First-principles data

compound & symmetry & functional & result \\
\hline
Rb$_2$ZrBr$_6$ (rubidium zirconium bromide) & No. 225 & r2SCAN+rVV10 & net magnetic moment μ 0.0 Bohr magnetons per atom \\
Cs3ReO5 & Cmcm & r2SCAN+rVV10 & shear modulus G 17 GPa; Young's modulus 44 GPa \\